DFT results

| Formula | Symmetry | Case | Functional | Remark | Result |
|---|---|---|---|---|---|
| Ba2AuGa3Ge4 | P-4m2 | - | r2SCAN+SOC | - | density of states within about 0.4 eV of the Fermi energy 0.308 states/eV per atom |
| TaV3CrRh | Pm | - | GGA-PBEsol | - | density of states within about 0.4 eV of the Fermi energy 0.765 states/eV per atom; alloy formation enthalpy from the Cmmm parent compounds V4CrRh and Ta4CrRh 30.87 meV atom⁻¹ |
| Au3In3Sb | R-3 | substitutional Cd on the In site, 1 in 12 | HSE | doubtful | density of states within about 0.4 eV of the Fermi energy 0.299 states/eV per atom |
| L21 HfCu2Al | - | substitutional Ag on the Cu site, 1 in 16 | HSE | - | density of states within about 0.4 eV of the Fermi energy 0.253 states/eV per atom |